Calculations on an H atom (of a hydroxyl; nearest O at 0.987 and 1.77 Å; its O has Ga at 2.00 Å (which has 5 O), In at 2.17 Å (6 O)) at interstitial H (charge -1; as a hydroxyl; nearest metals Ga at 2.4 Å, In at 2.5 Å, In at 2.8 Å, In at 3.2 Å and Zn at 3.3 Å) in amorphous InGaZnO$_{4}$ generated with a cooling rate of 3 K/ps with LAK on r2SCAN geometries (remark: such values missed their lab check, which had only other elements; a learned potential made the glass; it may ionize in a larger cell; metals trap two of the electrons, and in HSE06 such forms are almost never as stable as charge +1; includes a lasting rearrangement of the glass) yield a ²H quadrupole coupling C_Q (eQV_zz/h) of 0.223 MHz and an electric field gradient asymmetry parameter of 0.11.